First-principles data

At the r²SCAN level, the zinc manganese selenide Zn3MnSe4 (I-42m) shows a field gradient Vzz (Mn) of -0.012 ×10²¹ V/m², a field gradient's asymmetry (Mn) of 0.20, a quadrupole coupling size (Mn) of 0.098 MHz, a highest NQR line (Mn) of 0.029 MHz, a field gradient Vzz (Se) of -6.53 ×10²¹ V/m² and a field gradient's asymmetry (Se) of 0.10.

According to r²SCAN, LaNiPdAl (R3m) has a field gradient Vzz (Al) of 3.49 ×10²¹ V/m², a field gradient's asymmetry (Al) of 0.00, a quadrupole coupling size (Al) of 12.4 MHz and a highest NQR line (Al) of 3.71 MHz.